Computed values

At the the study of a defect (r2SCAN+rVV10, against HSE06's band edges) level, hydrogen at an interstitial site in LaAgOTe [#129] shows a defect formation energy (DFE) with EF at the center of the band gap, under defect-favoring growth conditions of 1.82 eV and an E_f(H_i⁺, EF = E_VBM) of 1.01 eV. According to the study of a defect (r2SCAN+rVV10, against HSE06's band edges), hydrogen at an interstitial site in Zn4Sb2Te3 [#115] has a defect formation energy (DFE) with EF at the center of the band gap, under defect-favoring growth conditions of 0.98 eV. According to the study of a defect (r2SCAN, against HSE06's band edges), hydrogen at an interstitial site in beryllium aluminum oxide [#62] has a defect formation energy (DFE) with EF at the center of the band gap, under defect-favoring growth conditions of 2.50 eV. At the the study of a defect (r2SCAN, against HSE06's band edges) level, chlorine at an interstitial site in Sc2WO6 [#150] shows a defect formation energy (DFE) with EF at the center of the band gap, under defect-favoring growth conditions of 4.42 eV and a mid-gap formation enthalpy ΔHf of the Cl interstitial (Δμ_Cl = 0 relative to the element) of 3.22 eV. According to the study of a defect (r2SCAN+rVV10, against HSE06's band edges), an antimony dopant on a tellurium site in ordered Mg0.75Zn0.25Te [#121] has a defect formation energy (DFE) with EF at the center of the band gap, under defect-favoring growth conditions of 0.94 eV. At the the study of a defect (r2SCAN+rVV10, against HSE06's band edges) level, hydrogen at an interstitial site in Tl2Pd3Se4 [#69] shows a defect formation energy (DFE) with EF at the center of the band gap, under defect-favoring growth conditions of 1.23 eV. At the the study of a defect (r2SCAN, against HSE06's band edges) level, hydrogen at an interstitial site in Sr3Ga3Ge2TaO14 [#150] shows a defect formation energy (DFE) with EF at the center of the band gap, under defect-favoring growth conditions of 0.43 eV. At the the study of a defect (r2SCAN+rVV10, against HSE06's band edges) level, interstitial H in Mg4CdTe5 [P3m1] shows a defect formation energy (DFE) with EF at the center of the band gap, under defect-favoring growth conditions of 2.06 eV. According to the study of a defect (r2SCAN, against HSE06's band edges), copper at an interstitial site in coesite (silicon dioxide) [#15] has a defect formation energy (DFE) with EF at the center of the band gap, under defect-favoring growth conditions of 3.04 eV and a mid-gap formation enthalpy ΔHf of the Cu interstitial (Δμ_Cu = 0 relative to the element) of 3.04 eV. According to the study of a defect (r2SCAN+rVV10, against HSE06's band edges), hydrogen at an interstitial site in Ca2ZnAs2 [#36] has a defect formation energy (DFE) with EF at the center of the band gap, under defect-favoring growth conditions of 1.28 eV. At the the study of a defect (r2SCAN, against HSE06's band edges, with one trapped carrier's self-interaction removed) level, a silver dopant on a strontium site in BaSr2O3 [#164] shows a defect formation energy (DFE) with EF at the center of the band gap, under defect-favoring growth conditions of 0.82 eV. At the the study of a defect (r2SCAN, against HSE06's band edges) level, hydrogen at an interstitial site in enargite-type copper selenophosphate shows a defect formation energy (DFE) with EF at the center of the band gap, under defect-favoring growth conditions of 1.79 eV. According to the study of a defect (r2SCAN, against HSE06's band edges), interstitial H in AgCu2TaTe2Se2 [Cmm2] has a defect formation energy (DFE) with EF at the center of the band gap, under defect-favoring growth conditions of 1.95 eV. According to the study of a defect (r2SCAN+rVV10, against HSE06's band edges), hydrogen at an interstitial site in Y2CBr2 [#166] has a defect formation energy (DFE) with EF at the center of the band gap, under defect-favoring growth conditions of -0.14 eV. At the the study of a defect (r2SCAN, against HSE06's band edges) level, N on O's site in La2Pt2O7 [Fd-3m] shows a defect formation energy (DFE) with EF at the center of the band gap, under defect-favoring growth conditions of 3.29 eV. According to the study of a defect (r2SCAN, against HSE06's band edges), interstitial H in CuAlTeS [Cc] has a defect formation energy (DFE) with EF at the center of the band gap, under defect-favoring growth conditions of 1.54 eV.